Computed values

CO adsorbed on the Mo(110) surface precovered with 10.7 × 10^14 F atoms/cm², surface cell area 1.12 nm²; rev-vdW-DF2 (remark: the layer rearranges into a higher form than its reference, and a lower one may exist; the layer has a lower arrangement that the search missed); shortest adsorbate-to-substrate C–Mo bond distance 2.03 Å; length of the C–O bond in the adsorbed state 1.16 Å